First-principles data

compound	space group	functional	E$_{form}$ [eV per atom]
Mg$_{2}$Fe$_{10}$As$_{3}$P	C2, #5	PBEsol	-0.15
Al$_{5}$PtPd$_{2}$	I4/mmm, #139	HSE06	-0.80